DFT results

1. SrSnS$_{3}$ (space group Cmcm, orthorhombic): HSE volume 23.0 Å³/atom
2. RbPbRhF$_{6}$ (space group F-43m, cubic), pressurized to 2 GPa: r²SCAN volume 14.2 Å³/atom